Simulation summary

HSE06 on r²SCAN+rVV10 geometries predicts that ZrO2 in the tetragonal P42/nmc phase (lattice-matched to the polar phase's (001) plane under 0% biaxial strain, in its own preferred orientation by energy) (remark: not checked against measurements) has a highest filled level relative to the polar Pca21 film's (aligned at the anions) of -0.19 eV and a lowest empty level relative to the polar Pca21 film's (aligned at the anions) of 0.05 eV.
HSE06 on r²SCAN+rVV10 geometries predicts that polar Pca2₁ orthorhombic HfO2 (lattice-matched to the polar phase's (011) plane under -2% biaxial strain, in its own preferred orientation by energy) (remark: not checked against measurements) has a highest filled level relative to the polar Pca21 film's (aligned at the anions) of 0.00 eV and a lowest empty level relative to the polar Pca21 film's (aligned at the anions) of 0.00 eV.
HSE06 on r²SCAN+rVV10 geometries predicts that Ti-doped antipolar orthorhombic Pbca Hf0.5Zr0.5O2 with 6.25% of the cation sites occupied by Ti (epitaxially strained to the (111) plane of the polar phase at -3% biaxial strain, in its own lowest-energy orientation, single Hf15Zr15Ti2O64 SQS) (remark: not checked against measurements) has a highest filled level relative to the polar Pca21 film's (aligned at the anions) of -0.11 eV and a lowest empty level relative to the polar Pca21 film's (aligned at the anions) of -0.08 eV.
HSE06 on r²SCAN+rVV10 geometries gives P21/c-Hf0.5Zr0.5O2 (epitaxially strained to the (001) plane of the polar phase at -1% biaxial strain, in its own lowest-energy orientation, single Hf16Zr16O64 SQS) (remark: not checked against measurements) a highest filled level relative to the polar Pca21 film's (aligned at the anions) of -0.07 eV and a lowest empty level relative to the polar Pca21 film's (aligned at the anions) of -0.32 eV.
HSE06 on r²SCAN+rVV10 geometries gives non-polar orthorhombic Hf0.5Zr0.5O2 (space group Pbcn) doped with 6.25 cat.% Ce (epitaxially strained to the (001) plane of the polar phase at -2% biaxial strain, in its own lowest-energy orientation, single Hf15Zr15Ce2O64 SQS) (remark: not checked against measurements) a highest filled level relative to the polar Pca21 film's (aligned at the anions) of -0.30 eV and a lowest empty level relative to the polar Pca21 film's (aligned at the anions) of -0.23 eV.
HSE06 on r²SCAN+rVV10 geometries gives non-polar orthorhombic HfO2 (space group Pbcn) doped with 6.25 cat.% Si (epitaxially strained to the (111) plane of the polar phase at +2% biaxial strain, in its own lowest-energy orientation, single Hf30Si2O64 SQS) (remark: not checked against measurements; the polar phase is strongly distorted) a highest filled level relative to the polar Pca21 film's (aligned at the anions) of -0.17 eV and a lowest empty level relative to the polar Pca21 film's (aligned at the anions) of 0.18 eV.
HSE06 on r²SCAN+rVV10 geometries gives orthorhombic antipolar HfO2 (space group No. 61, Pbca) containing strontium on 3.12% of its cation sites and charge-balancing oxygen vacancies on 1.56% of its O sites (epitaxially strained to the (111) plane of the polar phase at 0% biaxial strain, in its own lowest-energy orientation, single Hf31SrO63 SQS) (remark: not checked against measurements) a highest filled level relative to the polar Pca21 film's (aligned at the anions) of -0.08 eV and a lowest empty level relative to the polar Pca21 film's (aligned at the anions) of 0.55 eV.
HSE06 on r²SCAN+rVV10 geometries predicts that Hf0.5Zr0.5O2 with the monoclinic P21/c structure, Al acceptors on 6.25% of the cation sublattice, O-site vacancies (1.56%) providing charge compensation (epitaxially strained to the (001) plane of the polar phase at -3% biaxial strain, in its own lowest-energy orientation, single Hf15Zr15Al2O63 SQS) (remark: not checked against measurements) has a highest filled level relative to the polar Pca21 film's (aligned at the anions) of -0.04 eV and a lowest empty level relative to the polar Pca21 film's (aligned at the anions) of -0.04 eV.
HSE06 on r²SCAN+rVV10 geometries predicts that Hf0.5Zr0.5O2 with the monoclinic P21/c structure, Mg acceptors on 3.12% of the cation sublattice, O-site vacancies (1.56%) providing charge compensation (epitaxially strained to the (111) plane of the polar phase at +1% biaxial strain, in its own lowest-energy orientation, single Zr16Hf15MgO63 SQS) (remark: not checked against measurements) has a highest filled level relative to the polar Pca21 film's (aligned at the anions) of -0.15 eV and a lowest empty level relative to the polar Pca21 film's (aligned at the anions) of -0.09 eV.
HSE06 on r²SCAN+rVV10 geometries predicts that Ce-doped antipolar orthorhombic Pbca HfO2 with 6.25% of the cation sites occupied by Ce (epitaxially strained to the (111) plane of the polar phase at +3% biaxial strain, in its own lowest-energy orientation, single Hf30Ce2O64 SQS) (remark: not checked against measurements) has a highest filled level relative to the polar Pca21 film's (aligned at the anions) of -0.03 eV and a lowest empty level relative to the polar Pca21 film's (aligned at the anions) of -0.09 eV.
HSE06 on r²SCAN+rVV10 geometries predicts that orthorhombic antipolar ZrO2 (space group No. 61, Pbca) containing yttrium on 6.25% of its cation sites and charge-balancing oxygen vacancies on 1.56% of its O sites (epitaxially strained to the (111) plane of the polar phase at 0% biaxial strain, in its own lowest-energy orientation, single Zr30Y2O63 SQS) (remark: not checked against measurements) has a highest filled level relative to the polar Pca21 film's (aligned at the anions) of -0.10 eV and a lowest empty level relative to the polar Pca21 film's (aligned at the anions) of 0.00 eV.
HSE06 on r²SCAN+rVV10 geometries predicts that Ge-substituted Pca2₁ ZrO2, 6.25% of cation sites (epitaxially strained to the (111) plane of the polar phase at +1% biaxial strain, in its own lowest-energy orientation, single Zr30Ge2O64 SQS) (remark: not checked against measurements) has a highest filled level relative to the polar Pca21 film's (aligned at the anions) of 0.00 eV and a lowest empty level relative to the polar Pca21 film's (aligned at the anions) of 0.00 eV.
HSE06 on r²SCAN+rVV10 geometries predicts that tetragonal (P42/nmc) HfO2 with Al on 6.25% of the cation sites and compensating vacancies on 1.56% of the O sites (clamped to the polar phase's (001) plane at -3% biaxial strain, in its own lowest orientation, one quasi-random Hf30Al2O63 cell) (remark: not checked against measurements; the tetragonal cell is distorted, and is tetragonal only on average) has a highest filled level relative to the polar Pca21 film's (aligned at the anions) of -0.18 eV and a lowest empty level relative to the polar Pca21 film's (aligned at the anions) of 0.11 eV.
HSE06 on r²SCAN+rVV10 geometries predicts that polar o-Hf0.5Zr0.5O2 with 6.25% of the cations replaced by La and 1.56% of the O sites left vacant as compensation (epitaxially strained to the (111) plane of the polar phase at +3% biaxial strain, in its own lowest-energy orientation, single Hf15Zr15La2O63 SQS) (remark: not checked against measurements) has a highest filled level relative to the polar Pca21 film's (aligned at the anions) of 0.00 eV and a lowest empty level relative to the polar Pca21 film's (aligned at the anions) of 0.00 eV.
HSE06 on r²SCAN+rVV10 geometries predicts that monoclinic (P21/c) ZrO2 with Sc on 6.25% of the cation sites and compensating vacancies on 1.56% of the O sites (clamped to the polar phase's (111) plane at +1% biaxial strain, in its own lowest orientation, one quasi-random Zr30Sc2O63 cell) (remark: not checked against measurements) has a highest filled level relative to the polar Pca21 film's (aligned at the anions) of -0.24 eV and a lowest empty level relative to the polar Pca21 film's (aligned at the anions) of -0.16 eV.
HSE06 on r²SCAN+rVV10 geometries predicts that polar o-ZrO2 with 3.12% of the cations replaced by Ba and 1.56% of the O sites left vacant as compensation (epitaxially strained to the (001) plane of the polar phase at +1% biaxial strain, in its own lowest-energy orientation, single Zr31BaO63 SQS) (remark: not checked against measurements) has a highest filled level relative to the polar Pca21 film's (aligned at the anions) of -0.01 eV and a lowest empty level relative to the polar Pca21 film's (aligned at the anions) of 0.06 eV.